Compound & Space group & System & Theory & Remark & E$_{f}$ [eV atom⁻¹] \\
\hline
Hf2ZrNiPd3As4 & Cm & - & PBEsol & - & -0.70 \\
cubic NaLi$_{3}$Ti$_{4}$Ir$_{4}$Sn$_{4}$ & P$\bar{4}$3m & - & LDA & doubtful: it includes the strain energy of another functional's geometry & -0.63 \\
monoclinic Ag$_{8}$In$_{2}$Sn & C2/m & - & r²SCAN & - & -0.01 \\
trigonal Sr$_{3}$HfRu$_{2}$O$_{9}$ & P$\bar{3}$m1 & - & r²SCAN & - & -2.64 \\
Ba2Pt2Al & R-3m & - & HSE06 & doubtful: it includes the strain energy of another functional's geometry & -0.87 \\
monoclinic Ag$_{2}$HgGeSSe$_{3}$ & Cm & - & r²SCAN & - & -0.26 \\
orthorhombic perovskite YGaO$_{3}$ & - & - & r²SCAN & - & -3.05 \\
ScHf2Si2 & P4/mbm & - & HSE06 & doubtful: it includes the strain energy of another functional's geometry & -0.80 \\
InAlS2 & C2/m & - & rev-vdW-DF2 & doubtful: it includes the strain energy of another functional's geometry & -0.91 \\
orthorhombic Ni$_{5}$Ru$_{3}$ & Amm2 & - & WC & doubtful: it includes the strain energy of another functional's geometry & 0.12 \\
monoclinic V$_{2}$MnBr$_{6}$ & C2/m & nanosheet, 1 layer & SOGGA & not the ground state; doubtful: it includes the strain energy of another functional's geometry & -0.87 \\
cadmium metagermanate ilmenite & R$\bar{3}$ & - & SCAN & doubtful: it includes the strain energy of another functional's geometry & -1.66 \\